First-principles data

## LaNdH6 in R-3m, No. 166, +1.5% biaxial strain in (0001), no Poisson relaxation
DFT (LDA) results
N(E) within ~0.2 eV of EF: 0.790 states/eV per atom
spin polarization near the Fermi level: 96.93 %
largest single-site spin moment (m_max): 2.955 μB
E(ε) − E(0): 2.834 meV/atom
average in-plane stress (σxx + σyy)/2 (tensile > 0): 3.373 GPa

## Pb3ZrNb2O9 in P4mm, No. 99
DFT-r2SCAN results
V/N: 13.9 Å^3/atom